DFT results

| crystal | space group | method | remark | result |
|---|---|---|---|---|
| HgAg2GeTe4 | No. 121 | PET-OMat-S+D3(BJ) (machine-learned potential) | - | C44 17.80 GPa; ν_VRH 0.377; longitudinal sound velocity v_l (polycrystalline) 3.017 km s⁻¹; polycrystalline shear wave velocity 1.340 km s⁻¹; Debye temperature from elastic constants 142.2 K |
| SrRh2P2 | P3221 | PBEsol | - | C44 68.88 GPa; ν_VRH 0.310; longitudinal sound velocity v_l (polycrystalline) 5.552 km s⁻¹; polycrystalline shear wave velocity 2.913 km s⁻¹; Debye temperature from elastic constants 369.8 K |
| Sn7S3Se4 | R3m | PET-OMAD-S (machine-learned potential) | - | C44 44.33 GPa; ν_VRH 0.316; longitudinal sound velocity v_l (polycrystalline) 3.809 km s⁻¹; polycrystalline shear wave velocity 1.977 km s⁻¹; Debye temperature from elastic constants 225.0 K |
| Ca4As2ClI | R-3m | PET-OMat-S (machine-learned potential) | - | C44 12.37 GPa; ν_VRH 0.278; longitudinal sound velocity v_l (polycrystalline) 3.929 km s⁻¹; polycrystalline shear wave velocity 2.179 km s⁻¹; Debye temperature from elastic constants 234.3 K |
| GaCoIr2 | No. 123 | r2SCAN | not the ground state; doubtful | C44 134.5 GPa; ν_VRH 0.337; longitudinal sound velocity v_l (polycrystalline) 4.851 km s⁻¹; polycrystalline shear wave velocity 2.408 km s⁻¹; Debye temperature from elastic constants 337.7 K |
| ordered TaW0.5Mo0.5 | No. 216 | r2SCAN | - | C44 58.20 GPa; ν_VRH 0.369; longitudinal sound velocity v_l (polycrystalline) 4.652 km s⁻¹; polycrystalline shear wave velocity 2.117 km s⁻¹; Debye temperature from elastic constants 277.6 K |
| AlCuI4 | No. 82 | PET-OMat-S+D3(BJ) (machine-learned potential) | - | C44 15.64 GPa; ν_VRH 0.239; longitudinal sound velocity v_l (polycrystalline) 2.394 km s⁻¹; polycrystalline shear wave velocity 1.403 km s⁻¹; Debye temperature from elastic constants 142.1 K |
| CdAu2SiTe4 | No. 121 | r2SCAN | - | C44 21.84 GPa; ν_VRH 0.360; longitudinal sound velocity v_l (polycrystalline) 3.245 km s⁻¹; polycrystalline shear wave velocity 1.516 km s⁻¹; Debye temperature from elastic constants 162.0 K |
| YNa2CsCl6 | No. 146 | PET-OMAD-S (machine-learned potential) | - | C44 7.44 GPa; ν_VRH 0.309; longitudinal sound velocity v_l (polycrystalline) 3.010 km s⁻¹; polycrystalline shear wave velocity 1.581 km s⁻¹; Debye temperature from elastic constants 170.9 K |
| Y3ZnAl3Si2 | P-62m | PET-OMat-S (machine-learned potential) | - | C44 68.56 GPa; ν_VRH 0.269; longitudinal sound velocity v_l (polycrystalline) 5.766 km s⁻¹; polycrystalline shear wave velocity 3.242 km s⁻¹; Debye temperature from elastic constants 397.9 K |
| AlHg2AgTe4 | No. 121 | PBEsol | - | C44 22.05 GPa; ν_VRH 0.346; longitudinal sound velocity v_l (polycrystalline) 3.136 km s⁻¹; polycrystalline shear wave velocity 1.521 km s⁻¹; Debye temperature from elastic constants 160.1 K |
| NbSiSb | No. 129 | PET-MAD-S 1.6 (machine-learned potential) | - | C44 111.0 GPa; ν_VRH 0.191; longitudinal sound velocity v_l (polycrystalline) 5.859 km s⁻¹; polycrystalline shear wave velocity 3.620 km s⁻¹; Debye temperature from elastic constants 451.1 K |
| ScRbGeCl6 | No. 149 | MACE-MPA-0 (machine-learned potential) | - | C44 4.96 GPa; ν_VRH 0.338; longitudinal sound velocity v_l (polycrystalline) 2.913 km s⁻¹; polycrystalline shear wave velocity 1.440 km s⁻¹; Debye temperature from elastic constants 150.1 K |
| W2TaTi | No. 216 | BEEF-vdW | - | C44 81.14 GPa; ν_VRH 0.341; longitudinal sound velocity v_l (polycrystalline) 4.684 km s⁻¹; polycrystalline shear wave velocity 2.299 km s⁻¹; Debye temperature from elastic constants 301.2 K |
| AlScZn3S6 | No. 160 | PET-OMAD-S+D3(BJ) (machine-learned potential) | - | C44 23.47 GPa; ν_VRH 0.354; longitudinal sound velocity v_l (polycrystalline) 5.472 km s⁻¹; polycrystalline shear wave velocity 2.600 km s⁻¹; Debye temperature from elastic constants 325.6 K |
| Cs4SSe | R-3m | PET-OMAD-S (machine-learned potential) | - | C44 4.18 GPa; ν_VRH 0.379; longitudinal sound velocity v_l (polycrystalline) 2.152 km s⁻¹; polycrystalline shear wave velocity 0.950 km s⁻¹; Debye temperature from elastic constants 89.79 K |
| TiSn3C4 | R3m | PET-OMat-S (machine-learned potential) | - | C44 51.40 GPa; ν_VRH 0.272; longitudinal sound velocity v_l (polycrystalline) 6.083 km s⁻¹; polycrystalline shear wave velocity 3.404 km s⁻¹; Debye temperature from elastic constants 451.2 K |
| Y2MgGeO6 | No. 148 | PET-OMat-S (machine-learned potential) | - | C44 57.96 GPa; ν_VRH 0.266; longitudinal sound velocity v_l (polycrystalline) 6.293 km s⁻¹; polycrystalline shear wave velocity 3.552 km s⁻¹; Debye temperature from elastic constants 522.9 K |
| CuAuZn4 | No. 123 | PET-MAD-S 1.6 (machine-learned potential) | - | C44 66.78 GPa; ν_VRH 0.375 |
| BAl4As5 | No. 82 | GFN1-xTB (tight binding) | - | C44 47.32 GPa; ν_VRH 0.303; Vickers hardness (empirical model) 5.359 GPa; longitudinal sound velocity v_l (polycrystalline) 5.477 km s⁻¹; polycrystalline shear wave velocity 2.912 km s⁻¹; Debye temperature from elastic constants 359.5 K |
| Co3Au4 | No. 139 | SevenNet-l3i5 (machine-learned potential) | - | C44 19.06 GPa; ν_VRH 0.428; longitudinal sound velocity v_l (polycrystalline) 3.764 km s⁻¹; polycrystalline shear wave velocity 1.333 km s⁻¹; Debye temperature from elastic constants 182.6 K |
| AgScTe2 | No. 164 | PET-OMAD-S (machine-learned potential) | - | C44 25.61 GPa; ν_VRH 0.316; longitudinal sound velocity v_l (polycrystalline) 3.662 km s⁻¹; polycrystalline shear wave velocity 1.901 km s⁻¹; Debye temperature from elastic constants 216.2 K |
| AgGa2AsTe2 | I-4m2 | PBEsol | - | C44 25.98 GPa; ν_VRH 0.329; longitudinal sound velocity v_l (polycrystalline) 3.749 km s⁻¹; polycrystalline shear wave velocity 1.892 km s⁻¹; Debye temperature from elastic constants 209.6 K |
| Ni2PdRuSi8 | No. 123 | PBEsol | - | C44 67.00 GPa; ν_VRH 0.377; longitudinal sound velocity v_l (polycrystalline) 6.443 km s⁻¹; polycrystalline shear wave velocity 2.859 km s⁻¹; Debye temperature from elastic constants 397.8 K |
| YAlAs2 | P3m1 | MACE-MPA-0 (machine-learned potential) | doubtful: the cell is unstable against strain in DFT | C44 3.72 GPa; ν_VRH 0.406 |
| Sc4Zn3Ga | R-3m | PET-MAD-S 1.6 (machine-learned potential) | - | C44 35.82 GPa; ν_VRH 0.259; longitudinal sound velocity v_l (polycrystalline) 5.085 km s⁻¹; polycrystalline shear wave velocity 2.900 km s⁻¹; Debye temperature from elastic constants 362.4 K |
| GaZnTaHf | No. 119 | PET-OMAD-S (machine-learned potential) | - | C44 104.1 GPa; ν_VRH 0.306; longitudinal sound velocity v_l (polycrystalline) 4.260 km s⁻¹; polycrystalline shear wave velocity 2.251 km s⁻¹; Debye temperature from elastic constants 294.0 K |
| Cs5AgO2Te | P4/mmm | MACE-MPA-0 (machine-learned potential) | - | C44 5.58 GPa; ν_VRH 0.316; longitudinal sound velocity v_l (polycrystalline) 2.601 km s⁻¹; polycrystalline shear wave velocity 1.350 km s⁻¹; Debye temperature from elastic constants 131.3 K |
| ZnAuSc2Si2 | No. 187 | SevenNet-0 (machine-learned potential) | - | C44 24.34 GPa; ν_VRH 0.384; longitudinal sound velocity v_l (polycrystalline) 4.317 km s⁻¹; polycrystalline shear wave velocity 1.875 km s⁻¹; Debye temperature from elastic constants 241.7 K |
| Ag2KSbCl6 | No. 148 | PET-MAD-S 1.6 (machine-learned potential) | - | C44 5.02 GPa; ν_VRH 0.330; longitudinal sound velocity v_l (polycrystalline) 2.632 km s⁻¹; polycrystalline shear wave velocity 1.325 km s⁻¹; Debye temperature from elastic constants 141.9 K |
| CdHgSeTe | P3m1 | PET-OMat-S (machine-learned potential) | - | C44 12.10 GPa; ν_VRH 0.337; longitudinal sound velocity v_l (polycrystalline) 2.935 km s⁻¹; polycrystalline shear wave velocity 1.456 km s⁻¹; Debye temperature from elastic constants 150.9 K |
| ZnSc2La | No. 99 | HSE06 | - | C44 34.94 GPa |